transition-state theory on optB88-vdW//r2SCAN+rVV10 predicts that the reaction MoCl5 → MoCl4* + Cl* at a full inhibitor layer of butyltrihydroxysilane (bound by Si(nBu)(OH)3 → SiC4H11O3* + ½ H2; 5.6 per nm²), less one molecule per cell, on clean TiN (100) facet (1.78 nm² cell, gas at 10 Pa) (remark: not checked against measurements; a product has no bond to the surface, and might desorb; an unconfirmed saddle; the adsorbed precursor is ionized, so this holds only at about one per cell; the product can fall back, so it assumes a further step that takes 1 s; with estimated vibrations) has a log10(r_net / s⁻¹) per site at 250 °C, competing reactions neglected of 3.7, a log10(r_net / s⁻¹) per site at 400 °C, competing reactions neglected of 0.2 and a log10(r_net / s⁻¹) per site at 550 °C, competing reactions neglected of -2.5.
transition-state theory on optB88-vdW//r2SCAN+rVV10 predicts that the reaction HfCp(OMe)3 → C8H13HfO3* + H* (by C-H scission; HfCp(OMe)3 = (cyclopentadienyl)trimethoxohafnium) at a full inhibitor layer of aniline (bound by aniline → C6H6N* + ½ H2; 2.0 per nm²), less one molecule per cell, on clean (110) facet of W (1.48 nm² cell, gas at 10 Pa) (remark: not checked against measurements; with estimated vibrations) has a log10(r_net / s⁻¹) per site at 150 °C, competing reactions neglected of 4.0, a log10(r_net / s⁻¹) per site at 250 °C, competing reactions neglected of 4.1 and a log10(r_net / s⁻¹) per site at 350 °C, competing reactions neglected of 4.1.
transition-state theory on r2SCAN+rVV10 gives the reaction C6H13S* → C6H12 + SH* at a full inhibitor layer of hexanethiol (bound by HexSH → C6H13S* + ½ H2; 5.7 per nm²) on clean (0001) facet of Ru (1.57 nm² cell) (remark: this method missed its lab check on layers' densities and losses; a lower path may exist; other bonds change too; the loss may only thin the layer; with estimated vibrations) a log10(r_net / s⁻¹) per site at 150 °C, competing reactions neglected of -6.5, a log10(r_net / s⁻¹) per site at 250 °C, competing reactions neglected of -2.7, a log10(r_net / s⁻¹) per site at 350 °C, competing reactions neglected of -0.2 and a log10(r_net / s⁻¹) per site at 450 °C, competing reactions neglected of 1.7.
transition-state theory on ωB97M-V//r2SCAN+rVV10 gives the reaction O-H* + Hf(MeCp)2Me2 → O-Hf(MeCp)2Me* + CH4 (Hf(MeCp)2Me2 = dimethylbis(methylcyclopentadienyl)hafnium) at a full inhibitor layer of bis(dimethylamino)dimethylsilane (bound by SiMe2(NMe2)2 + H* → SiC4H12N* + C2H7N; 1.7 per nm²), less one molecule per cell, on amorphous HfO2 with 6.7×10¹⁴ OH/cm² (1.19 nm² cell, gas at 10 Pa) (remark: not checked against measurements; one patch of a glass that a learned potential made; with estimated vibrations) a log10(r_net / s⁻¹) per site at 150 °C, competing reactions neglected of -1.6, a log10(r_net / s⁻¹) per site at 250 °C, competing reactions neglected of -0.6 and a log10(r_net / s⁻¹) per site at 350 °C, competing reactions neglected of -1.0.
transition-state theory on HSE06-D3(BJ)//r2SCAN+rVV10 predicts that the reaction [C4H9O3P]H* + Ru(EtCp)(dmpd) → [C4H9O3P]Ru(EtCp)* + Hdmpd (Ru(EtCp)(dmpd) = (2,4-dimethylpentadienyl)(ethylcyclopentadienyl)ruthenium) at a full inhibitor layer of butylphosphonic acid (bound by BuPO3H2 + OH* → PC4H10O3* + H2O; 3.4 per nm²), less one molecule per cell, on amorphous SiO2 with 4.1×10¹⁴ OH/cm² (1.45 nm² cell, gas at 10 Pa) (remark: not checked against measurements; from a constrained structure, not a true saddle; one patch of a glass that a learned potential made; the slab has a lower form; with estimated vibrations) has a log10(r_net / s⁻¹) per site at 150 °C, competing reactions neglected of -3.9, a log10(r_net / s⁻¹) per site at 250 °C, competing reactions neglected of -3.4 and a log10(r_net / s⁻¹) per site at 350 °C, competing reactions neglected of -3.1.
transition-state theory on rev-vdW-DF2//r2SCAN+rVV10 predicts that the reaction MoO2Cl2 → MoO2Cl* + Cl* at a full inhibitor layer of hexafluoroacetylacetone (enol) (bound by Hhfac → C5HO2F6* + ½ H2; 2.6 per nm²), less one molecule per cell, on clean (110) facet of Mo (1.54 nm² cell, gas at 10 Pa) (remark: not checked against measurements; the product can fall back, so it assumes a further step that takes 1 s; with estimated vibrations) has a log10(r_net / s⁻¹) per site at 250 °C, competing reactions neglected of 1.0, a log10(r_net / s⁻¹) per site at 400 °C, competing reactions neglected of 0.8 and a log10(r_net / s⁻¹) per site at 550 °C, competing reactions neglected of 0.6.
transition-state theory on HSE06-D3(BJ)//r2SCAN+rVV10 gives the reaction O-[C6H15Si]* + MoCl5 → O-MoCl4* + [C6H15Si]Cl at a full inhibitor layer of butyl(dimethylamino)dimethylsilane (bound by SiMe2(nBu)(NMe2) + H* → SiC6H15* + C2H7N; 2.7 per nm²) on amorphous Al2O3 with 7.2×10¹⁴ OH/cm² (1.11 nm² cell, gas at 10 Pa) (remark: not checked against measurements; an unconfirmed saddle; one patch of a glass that a learned potential made; the separated products may be too high; the slab has a lower form; with estimated vibrations) a log10(r_net / s⁻¹) per site at 250 °C, competing reactions neglected of -13.3, a log10(r_net / s⁻¹) per site at 400 °C, competing reactions neglected of -10.9 and a log10(r_net / s⁻¹) per site at 550 °C, competing reactions neglected of -9.3.
transition-state theory on optB88-vdW//r2SCAN+rVV10 predicts that the reaction N-H* + HfCpCl3 → N-Hf(C5H5)Cl2* + HCl (HfCpCl3 = trichloro(cyclopentadienyl)hafnium) at a full inhibitor layer of acetylacetone (enol) (bound by Hacac + NH2* → C5H7O2* + NH3; 3.4 per nm²), less one molecule per cell, on a-Si3N4 slab terminated by NH2 (4.3 nm⁻²) and NH (4.3 nm⁻²) (1.16 nm² cell, gas at 10 Pa) (remark: not checked against measurements; from a constrained structure, not a true saddle; its edge-sharing tetrahedra may be unusually reactive; one patch of a glass that a learned potential made; the separated products may be too high; the slab has a lower form; with estimated vibrations) has a log10(r_net / s⁻¹) per site at 150 °C, competing reactions neglected of -16.8, a log10(r_net / s⁻¹) per site at 250 °C, competing reactions neglected of -14.3 and a log10(r_net / s⁻¹) per site at 350 °C, competing reactions neglected of -12.6.
transition-state theory on r2SCAN+rVV10 gives the reaction HfCl4 → HfCl3* + Cl* at a full inhibitor layer of pyridine (bound by pyridine → C5H4N* + ½ H2; 4.7 per nm²), less one molecule per cell, on bare Cu(111) (1.48 nm² cell, gas at 10 Pa) (remark: not checked against measurements; from a constrained structure, not a true saddle; the inhibitors move aside, over an unknown barrier; the product can fall back, so it assumes a further step that takes 1 s; the top may be a constrained point on the way into the layer; with estimated vibrations) a log10(r_net / s⁻¹) per site at 150 °C, competing reactions neglected of -3.7, a log10(r_net / s⁻¹) per site at 250 °C, competing reactions neglected of -5.3 and a log10(r_net / s⁻¹) per site at 350 °C, competing reactions neglected of -6.4.